Calculated properties

a mean-field microkinetic model on rev-vdW-DF2 (worse than guessing on published processes) predicts that thermal ALD of RuSi on Ru/Si-terminated CsCl-type RuSi(110) from RuCp2, then Si2H6 (doses: 10 Pa for 2 s then 100 Pa for 10 s, with 5 s purges) (remark: this model missed its lab check; growth from the precursor alone may be false; the model has no sink for the precursor's carbon, so any that stays limits growth; no growth of RuSi, with solid SiC favoured; that may be false, as this functional puts deposition too far uphill) has a net Ru growth per cycle (200 °C) of 0.00 atoms/nm² and a net Si growth per cycle (200 °C) of 0.00 atoms/nm².